r2SCAN+rVV10 gives rhombohedral Sn3Ge2Br8 (R-3m) a density of 4.45 g/cm³, an energy above competing phases of 52 meV/atom and a cohesive energy of 2.99 eV/atom.

r2SCAN gives tetragonal BaIr2B2 (I4/mmm) a density of 10.15 g/cm³, an energy above competing phases of -46 meV/atom, a cohesive energy of 6.34 eV/atom and a states at Fermi level of 0.23 per eV per atom.